Task: estimate the DFT (PBEsol) result for LaWO4 (space group Cmmm).
Answer: density 7.519 g/cm³, mean distance to the nearest neighbour 2.021 Å, lattice constant a 7.143 Å, lattice constant b 7.147 Å, lattice constant c 3.346 Å and mean distance from the La site to its 6 nearest neighbours 2.381 Å

Q: What does r2SCAN meta-GGA give for orthorhombic tridymite (SiO2) (space group C2221)?
A: The static dielectric constant is 3.9.
When SiO2 (amorphous, vitreous silica) is measured, the static permittivity is 3.8 (293 K).

Task: estimate the HSEsol result for NiAl3 (space group Pmmm).
Answer: density of states within about 0.2 eV of the Fermi level 0.306 states/eV per atom

Q: What does DFT (PBEsol) give for CsKLi2Te2 (space group P4mm)?
A: The volume is 32.1 Å³ per atom.

Q: What does r2SCAN+D3(BJ) give for Ta2V3Al (space group R-3m)?
A: The volume is 14.8 Å³ per atom.

Q: What does r2SCAN0 give for BaMg2N2 (space group P-3m1)?
A: The theoretical band gap is 2.87 eV.

Q: What does HISS give for NaFe2IO6 (space group R3)?
A: The elastic constant C13 is 24.79 GPa, the elastic constant C33 is 104.3 GPa, the elastic constant C44 is 15.15 GPa, the largest spin moment on one atom is 4.138 μB, the Poisson's ratio (Hill average) is 0.341 and the longitudinal speed of sound in a polycrystal is 4.807 km/s.

Task: estimate the r2SCAN+rVV10 result for Pb2ZnO2I2 (space group C2/m).
Answer: lattice constant a 11.80 Å, lattice constant b 4.025 Å, lattice constant c 8.262 Å, density 7.608 g/cm³, mean distance to the nearest neighbour 2.359 Å and β of the conventional cell 121.6 °

Task: estimate the B1WC result for NaBaYWO6 (space group F-43m).
Answer: theoretical smallest direct gap 3.812 eV

Q: What does HISS give for Mg4STeSe2 (space group Amm2)?
A: The theoretical band gap is 3.04 eV.

Q: What does DFT (PBEsol) give for Zn4SSe2Te (space group Pmm2) (shear strain of +2.4% between the [100] and [010] directions) (remark: without LO-TO splitting)?
A: The highest zone-center phonon is 286 cm⁻¹.

Q: What does LAK give for Ta2Zr3VN6 (space group P-6m2)?
A: The theoretical band gap is 0.00 eV.

Q: What does DFT (PBEsol) give for ZrSSe (space group P21/m) (remark: doubtful: it includes the strain energy of another functional's geometry)?
A: The energy relative to the P3m1 structure is 1.52 meV/atom.

Q: What does r2SCAN meta-GGA give for Mn4Al4Si3Ge (space group I4mm)?
A: The volume is 14.2 Å³ per atom.

Q: What does HSE06+BSE give for Mg6HfO8 (space group Fm-3m)?
A: The refractive index at 589 nm with excitons is 1.865.

Q: What does GW (G₀W₀@HSE06) give for Au2BrI (space group P-421m) (-1% uniaxial deformation along [110])?
A: The theoretical smallest direct gap is 2.754 eV.

Q: What does r2SCAN+rVV10 give for Cu2HgSiSe2Te2 (space group Fmm2) (remark: doubtful: it includes the strain energy of another functional's geometry)?
A: The formation energy is -0.22 eV per atom.

Q: What does HSE06 hybrid DFT give for La6Sc2SO (space group Fm-3m) (remark: doubtful: the cell and its end members may not have kept one structure)?
A: The energy of mixing from La3ScO and La3ScS in the Pm-3m structure is -7.748 meV/atom.

Task: estimate the r2SCAN meta-GGA result for K5H4I (space group Immm).
Answer: formation energy -0.53 eV per atom

Q: What does r2SCAN meta-GGA give for Ca2CN2I2 (space group C2/m)?
A: The mean distance from the Ca site to its 3 nearest neighbours is 2.471 Å.

Q: What does DFT (PBEsol) give for B7N6P (space group R3m)?
A: The bulk modulus is 321 GPa.

Q: What does WC give for ZrNbCN (space group P21/m)?
A: The density of states within about 0.2 eV of the Fermi level is 0.333 states/eV per atom.

Q: What does DFT (PBEsol) give for InGaAl2N4 (space group I-4) (remark: without LO-TO splitting)?
A: The highest zone-center phonon is 707 cm⁻¹.

Q: What does HSE06 hybrid DFT give for Ti6CN5 (space group P-3m1)?
A: The volume is 9.4 Å³ per atom.